Simulation summary

HISS predicts that P_C with additional H in the near-interface region of SiO2/4H-SiC(11-20) (2.1 Å deep in the 4H-SiC, measured from interface 1) (remark: one site in one model; shallow levels aren't counted; includes a wider rearrangement of the stack) has a lowest-formation-energy charge state with the Fermi level at the valence band edge of 4H-SiC of 2 e and a stable charge state at the CBM of 4H-SiC of 0.00 e.